Computed values

compound, system, method, remark, ΔEr (each adsorbed species calculated separately) [eV]
reaction Al(C2H5)(Cp)* → Al(Cp)* + C2H5* on Al/Ru-terminated RuAl(110), -, RPBE//rev-vdW-DF2, "this method puts whole depositions too far uphill; an adsorbate's ring lies on the surface, and has nearly left its metal", 0.55
reaction N2H4* → 2 NH2* on Ir(111) precovered with 1.9 hfac per nm², "1.61 nm² cell, hfac: hexafluoroacetylacetonate", optB88-vdW//rev-vdW-DF2, "not checked against measurements; the layer rearranges into a higher form than its reference, and a lower one may exist", -0.65
the reaction H2O* + Br* → HBr* + OH* on Si-terminated Mo5Si3(110), -, optB88-vdW//rev-vdW-DF2, not checked against measurements, 0.89
the reaction SiCH3* + H* → CH4* + Si* on Si-terminated tetragonal MoSi2(112) precovered with 14.5 O per nm², 1.24 nm² cell, r2SCAN+rVV10//rev-vdW-DF2, "not checked against measurements; the surface itself rearranges; the layer rearranges into a higher form than its reference, and a lower one may exist; the layer has a lower arrangement that the search missed; may include a further rebuilding of the surface", 0.13
Ni(CH2CHCH2)* + H* → Ni* + CH3CHCH2* on the aluminum-terminated (100) surface of NiAl, -, r2SCAN+rVV10//rev-vdW-DF2, this method puts whole depositions too far uphill, 0.62
cyclo[CCCCHCHCH]_ad → CCHCHCHCC_ad on the (100) surface of Rh, -, rev-vdW-DF2, not checked against measurements, -1.45
the reaction CH3OH* → CH3* + OH* on Ru(0001) precovered with 1.3 dmpd per nm², "1.59 nm² cell, dmpd: 2,4-dimethylpentadienyl", rev-vdW-DF2, not checked against measurements, -0.80
elementary step AlH2(N(CH3)2)* → AlH(N(CH3)2)* + H* over the Al-terminated Ni2Al3(10-11) slab, -, r2SCAN+rVV10//rev-vdW-DF2, this method puts whole depositions too far uphill, 0.04